SrScSi4N7 (#186)
functional: diffusion Monte Carlo on cohesion (with LDA's fixed nodes)
cohesive energy E_coh from diffusion quantum Monte Carlo: 5.986 eV/atom

Sc4NiAg3 (#123)
functional: the RPA on a reaction (on r²SCAN's orbitals)
energy released by reactive uptake of H2 in the random-phase approximation: 1.99 eV per molecule

Hf2NbAl (#225), (331) surface
functional: r2SCAN meta-GGA
workfunction: 4.04 eV

FeAl6Si2 (#189)
functional: r2SCAN meta-GGA
shear modulus G: 65 GPa
Young's modulus of elasticity: 161 GPa

Co3Si (#194), (20-21) surface
functional: r2SCAN meta-GGA
surface energy: 2.02 J m-2

MnAl3 (P-6m2), temperature: 1000
functional: PET-OMat
difference between the highest and lowest coefficients of linear thermal expansion along the lattice axes over 300–1000 K, from molecular dynamics with a universal machine-learning interatomic potential: 6.7 ppm/K

ordered Ba0.5Ca0.5Te2 (#125)
functional: HSE06 hybrid DFT
calculated minimum direct band gap: 1.58 eV

SrGaGe (#194)
functional: r2SCAN meta-GGA
volume: 24.9 Å³ per atom